LDA+SOC run on PtNi (R-3m), -0.5% biaxial strain in the (11-20) plane finished: magnetic moment = 0.43 μB per atom; vs experimental value: unstrained PtNi (disordered, Fm-3m): saturation moment per atom 0.25 μB (disordered, vibrating sample magnetometer)
PET-OMat-S (machine-learned potential) run on HfBaAs₂ (P6₃/mmc) finished: min. optical phonon freq. at Γ (imag. as negative) = 45.01 cm-1
DFT-r2SCAN run on Ga₂NP (P3m1), in the Ga₂NAs lattice (remark: without LO-TO splitting) finished: highest-frequency Γ mode without LO–TO splitting = 600 cm-1
optB88-vdW run on Zr₆C₂O (P3̄1m) finished: E_form = -1.11 eV atom⁻¹